crystal & symmetry & system & method & constant-relaxation-time thermoelectric power for 10²⁰ electrons/cm³ at room temperature [μV/K] & transport effective mass of electrons for n = 10²⁰ cm⁻³ at room temperature [mₑ] & complexity factor N$_{v}$*K* at an electron doping level of 10²⁰ cm⁻³ and T = 300 K & Seebeck coefficient at room temperature and a hole concentration of 10²⁰ cm⁻³ in the constant relaxation time approximation [μV/K] & inertial (conductivity) effective mass at room temperature with 10²⁰ holes/cm³ [mₑ] & Fermi surface complexity factor at room temperature for a hole concentration of 10²⁰ cm⁻³ \\
\hline
Ca$_{2}$La$_{3}$GeAs$_{2}$N & Cmcm, orthorhombic & temperature: 300, bands: hse06, doping: 20 & Boltzmann transport at a constant relaxation time (r²SCAN's bands fitted to HSE06's, with spin-orbit coupling) & -30 & 0.21 & 1.9 & 23 & 0.23 & 1.3 \\
Bi$_{2}$SbS$_{3}$ & P$\bar{3}$m1, trigonal & temperature: 300, bands: hse06, doping: 20 & Boltzmann transport at a constant relaxation time (r²SCAN's bands fitted to HSE06's, with spin-orbit coupling) & -5 & 0.48 & 0.8 & 13 & 1.02 & 1.9 \\